DFT results

[r²SCAN+rVV10] HfMnAu4 (space group C2/m): volume per atom = 17.4 Å3/atom